The reaction La-O + HCl → La-Cl + H-O of one molecule with one La-O bond in amorphous La2O3 (at one 2.78 Å bond picked for a low transition state and for a low product, with the attacked La bonded to 7 O, and the leaving O to 4 La at angles of 83°, 103° and 163° to the bond, before the molecule comes) was studied in r2SCAN+rVV10 (remark: a learned potential made the glass), where its Bader charge of the attacked La equals 2.12 e and its Bader charge of the leaving O equals -1.39 e. the third transition state in the aqueous cleavage of the Ti-O bond of Ti(OH)3-OTi(OH)3 (a cluster model of TiO2) by HF (no further explicit waters, etchant at 1 mol/L, a path on which the metal first binds the new group; at this point: Ti-O breaks) was studied in ωB97M-V/SMD//B3LYP-D4, where its Ti-O Wiberg bond order (bond to the leaving group) equals 0.06, its intrinsic atomic orbital charge on the central Ti equals 1.57 e and its intrinsic atomic orbital charge on the leaving O equals -0.77 e. Within LAK on r2SCAN geometries, an O atom (neighbours Zn at 1.86 Å (which has 3 O), Zn at 1.99 Å (4 O), Zn at 2.05 Å (4 O), Zn at 2.08 Å (5 O); 4.0 Å from the defect) at interstitial H (charge -1; as H on metal; nearest metals Zn at 1.6 Å, Zn at 1.7 Å, Zn at 3.1 Å, Zn at 3.5 Å and Ga at 3.5 Å) in amorphous Ga-Zn mixed oxide with a molar Ga-to-Zn ratio of 1:5 (remark: such values missed their lab check; a learned potential made the glass; usually not the lowest form at this charge; includes a lasting rearrangement of the glass) is found to have a quadrupole coupling C_Q of ¹⁷O of -2.64 MHz and a field-gradient asymmetry η of 0.62. the reaction GeH(GeH3)(OH)-GeH3 + NH2O⁻ (Ge-Ge cleavage, aqueous, Ge cluster model) (3 further explicit waters, etchant at 1 mol/L, associative path) was studied in ωB97M-V/SMD//B3LYP-D4 (remark: this method missed its lab check; ωB97M-V's barriers for Ge and SiGe are far above those from measured etch rates), where its Gibbs energy barrier at 25 °C (largest rise from the reactants or any minimum reached first) equals 72.9 kJ/mol, its log10 of the Eyring rate per bond in s⁻¹ (25 °C, 1 mol/L of etchant) equals 0.0 and its log10 of the second-order Eyring rate constant per bond in L mol⁻¹ s⁻¹ (25 °C, dilute limit) equals 0.0. Ge on Si's site next to interstitial Na in α-quartz SiO2 in P3221 (net spin 0 μB at charge +1 and 1 μB at charge 0, in a metastable form at charge 0) was studied in DD-r2SCAN + one-dimensional multiphonon theory with HSE06 coupling (remark: one charge is never the lowest (negative U); the carrier changes its orbital on the way; from an extrapolated curve; near or past the s-wave limit, so it only shows fast capture; such values missed their lab check badly, and real capture can be far faster), where its direct multiphonon capture cross-section at 300 K (electron capture at charge +1) equals 6.9e-12 cm². An O atom (neighbours Ga at 1.86 Å (which has 3 O), Ga at 1.99 Å (6 O), In at 2.11 Å (6 O), In at 2.57 Å (5 O); 2.87 Å from the defect) at an O vacancy with one H 2.0 Å away (charge 0; as H on metal; the missing O was bonded to 2 Ga and 1 Zn; the metals nearest to the vacant site are Ga at 1.6 Å, Zn at 2.1 Å, Ga at 2.3 Å, Ga at 3.1 Å and Zn at 3.1 Å) in non-crystalline In–Ga–Zn oxide with [In]:[Ga]:[Zn] = 1:2:1 was studied in LAK on r2SCAN geometries (remark: not checked against measurements; a learned potential made the glass; this form is never the stable one in HSE06), where its isotropic ¹⁷O hyperfine coupling equals -41.8 MHz, its principal ¹⁷O hyperfine value (smallest in size) equals -30.2 MHz, its principal ¹⁷O hyperfine value (middle in size) equals -30.8 MHz and its principal ¹⁷O hyperfine value (largest in size) equals -64.4 MHz. gaseous Hf(NHtBu)(OMe)3⁻ (doublet, anion of: (tert-butylamido)trimethoxohafnium) was studied in ωB97X-D3(BJ) (remark: the ion is at best metastable), where its lowest Hirshfeld spin population on one methoxo ligand equals 0.02 and its highest Hirshfeld spin population on one methoxo ligand equals 0.13. Within rev-vdW-DF2, AlCl2 on the Al/Cu-terminated (101) facet of the θ phase of CuAl2 (remark: this method missed its lab check) is found to have a formation energy (against Al(s), HCl(g) and H2(g)) of -3.00 eV. Within ωB97M-V/SMD//B3LYP-D4, the aqueous cleavage of the Si-Ge bond of Si(GeH3)(OH)2-GeH3 (a cluster model of SiGe) by HF with HCl (3 further explicit waters, etchant at 1 mol/L, its parts already together, associative path) (remark: this method missed its lab check; in ωB97M-V/SMD it lies below a neighboring minimum, so is no barrier from that side) is found to have a Gibbs energy of the second transition state relative to the separated reactants (2 H transfers, 25 °C) of 56.7 kJ/mol and a Gibbs energy of the fourth transition state relative to the separated reactants (2 H transfers, 25 °C) of 54.2 kJ/mol. Within HSE06 at r2SCAN's lattice, a Si substitutional on Hf complexed with a Ta substitutional on Hf in ordered Hf0.5Zr0.5O2 in Pc, #7 (polar orthorhombic phase, Hf and Zr in alternate (001) planes, charge +1, C1 symmetry, local vibrational mode: the 3rd highest of 3) (remark: its lab check passed, but had no case like this; may lie within the host's longitudinal optical band) is found to have a harmonic wavenumber of 845 cm-1. The reaction O(surface) + H2S(g) → S(surface) + H2O(g) on initially bare rutile TiO2(110), after replacing 7.8 O per nm² by S (1.15 nm² cell) was studied in RPBE//r2SCAN+rVV10 (remark: not checked against measurements; sensitive to the slab's thickness), where its mean reaction energy (from zero up to this coverage) equals 0.83 eV and its mean reaction energy (from 5.2 per nm² up to this coverage) equals 0.78 eV. the reaction Cu(dmap)* → Cu(CH3N(CH3)CH2C(CH3)O)* + H* on Al/Cu-terminated η2-CuAl(001) (axes b < c < a) (dmap: 1-dimethylamino-2-propoxide) was studied in rev-vdW-DF2 (remark: the barrier may be too low, as DFT didn't follow the whole path), where its C-H distance in the transition state (breaking bond) equals 2.01 Å, its magnitude of the transition state's imaginary frequency (rigid slab) equals 269 cm-1, its net Bader charge on the adsorbate in the transition state equals -1.09 e and its zero-point correction to the forward barrier equals -0.21 eV. Within r2SCAN, an Au substitutional on Zr in monoclinic ZrO2 in P2_1/c, #14 (net spin 1 μB at charge -2 and 0 μB at charge -3, in a metastable form at charge -3) (remark: the host also self-traps holes; such barriers missed their lab check, and real ones can be far lower) is found to have a classical capture barrier from the configuration-coordinate curves (hole capture at charge -3) of 0.78 eV and a Marcus capture barrier (hole capture at charge -3) of 0.59 eV. Within r2SCAN, O-deficient site (V_O) with 2 H added, close to the a-Al2O3/a-SiO2 interface (2.6 Å into the amorphous Al2O3 from interface 1) (remark: one site in one model; a metastable level in HSE06; the passivant doesn't stay bonded at the defect; includes a wider rearrangement of the stack; the same calculation in HSE06 missed its lab check) is found to have a transition level above valence band of amorphous Al2O3 (+2/+1) of 3.71 eV. Within B3LYP-D4/C-PCM, the third transition state in the aqueous cleavage of the Si-N bond of Si(NH2)(OH)2-N(SiH3)2 (a cluster model of silicon nitride) by HF with HCl (3 further explicit waters, etchant at 1 mol/L, its parts already together, associative path; at this point: Si-N breaks) is found to have a Si-N distance (bond to the leaving group) of 2.456 Å and a magnitude of the imaginary frequency of 165 cm-1. Cl_i in amorphous InGaZnO4 with a low mass density of 4.75 g/cm³ (at a site where it rests at charge -1 as a chloride ion, with Cl bonded to Zn at 2.42 Å, In at 2.66 Å, Fermi level at the conduction band minimum, against ½Cl2) was studied in DD-PBE0 (remark: a learned potential made the glass; not checked against measurements; one site in one model; includes a lasting rearrangement of the glass), where its formation energy (charge -1) equals -2.36 eV. a Ga vacancy near the interface of pseudomorphic Al0.25Ga0.75N on GaN(0001) (1.6 Å into the GaN from interface 2, the N face, (000-1), of GaN against Al0.25Ga0.75N, at a site bonded to 4 N) was studied in HSE06 (remark: one site in one model; a metastable level; a broken-symmetry spin state; this method missed its lab check), where its transition level above valence band of GaN (+1/0) equals 0.71 eV, its transition level below conduction band of GaN (+1/0) equals 2.50 eV, its transition level above valence band of Al0.25Ga0.75N (+1/0) equals 0.91 eV and its transition level below conduction band of Al0.25Ga0.75N (+1/0) equals 2.81 eV. antiparallel (AP) GaSe-type AlSe bilayer, stacked AbbA CbbC from bottom to top (sites lettered from the bottom, anions in capitals) was studied in optB86b-vdW (remark: not checked against measurements), where its interlayer shear mode of rigid layers equals 15.0 cm-1 and its interlayer breathing mode of rigid layers equals 29.0 cm-1. An ordered monolayer of the aminosilane C10H17NSi (O-H* + R-SiMe2(NMe2) → O-SiMe2R* + HNMe2, R = phenyl) on Si(111), with one OH on each top Si atom (2.61 molecules per nm², 2 per cell) was studied in rev-vdW-DF2, where its mean number of bonds to the surface equals 1 per molecule and its mean bond length from the molecule's Si to the surface's O equals 1.69 Å. Within r2SCAN on r2SCAN+rVV10 geometries, a C atom (bonded to 3 H and Si; one of 2 alike) of intact adsorbed SiMe2(NMe2)2 on pristine copper (100) substrate (coverage 0.99 per nm²) is found to have a Bader charge of C (ground state) of -0.77 e and a range of the initial-state C 1s shifts over the like atoms (highest less lowest) of 0.20 eV. P at an Ru site in a-Ru50Zr50 (mean over sites) was studied in PBEsol on r2SCAN geometries (remark: the same calculation in r2SCAN missed its lab check; a learned potential made the glass; sites were chosen for an easy hop of the host's atom), where its activation energy of the vacancy hop relative to Ru's own (barrier difference less binding) equals -0.36 eV. Within DD-PBE0 on HSE06 geometries, a N substitutional on O complexed with a Ti substitutional on In in bixbyite In2O3 in Ia-3, #206 (charge +1, spin 1/2, on the In site with 6 O at a mean 2.19 Å, about C1 symmetry, nucleus: Ti with 5 O at 1.90 to 2.19 Å and 1 N at 2.02 Å, part of the defect, 2.02 Å from the atom with the most spin) (remark: not checked against measurements; this charge is never the stable one) is found to have a quadrupole coupling eQVzz/h of ⁴⁷Ti of -23.6 MHz. An N atom (bonded to 2 C and Si, and to Si of the surface) of intact adsorbed SiMe2(NMe2)2 on clean Si0.5Ge0.5(100)-p(2×2) with buckled dimers (coverage 0.82 per nm²) was studied in r2SCAN ΔSCF on r2SCAN+rVV10 geometries (remark: not checked against measurements; one random arrangement of the alloy; at best metastable, as a reacted form is lower), where its core-level N 1s binding-energy shift (relative to N bonded to 2 C and Si in gaseous SiMe2(NMe2)2) equals 1.49 eV, its initial-state part of the N 1s shift (relative to N bonded to 2 C and Si in gaseous SiMe2(NMe2)2) equals 3.69 eV and its final-state (screening) part of the N 1s shift (relative to N bonded to 2 C and Si in gaseous SiMe2(NMe2)2) equals -2.20 eV. Within r2SCAN with HSE06 band edges, an Ar interstitial in rhombohedral LaAlO3 in R-3c, #167 (remark: the carriers may be the host's own; a lower state may be missing) is found to have a highest stable charge of 2 e and a lowest stable charge of 0.00 e.